Within WC, KAuH3 (space group I4/mmm) (remark: doubtful: it includes the strain energy of another functional's geometry) is found to have a heat of formation of -0.2 eV/atom.